Task: estimate the r2SCAN+rVV10 result for a 5-layer stack of H-MoTe2 in AbA BcB CaC BcB CaC stacking (sites lettered from the bottom, anions in capitals) (remark: not checked against measurements).
Answer: difference in mean electrostatic potential at the atomic sites (layer 5 minus layer 4, counted from the bottom) -55.2 mV and number of electrons transferred per unit area from layer 4 to layer 5 above it 1.65 ×10¹² cm⁻²